* La3RhO7 in Cmcm: BLYP total magnetic moment per atom 0.2 μB/atom